Simulation summary

1. rutile GeO2 (P42/mnm) with Zr on 6.25% of the Ge sites (2.2×10²¹ cm⁻³), periodic array of neutral dopants, at the undoped r2SCAN lattice, site symmetry mmm: r²SCAN (remark: not checked against measurements) mean nearest-neighbor distance of Zr 2.031 Å, shortest nearest-neighbor distance of Zr 2.028 Å, longest nearest-neighbor distance of Zr 2.038 Å, displacement of Zr from the lattice site 0.00 Å, mean nearest-neighbor distance of the replaced atom in the undoped host 1.888 Å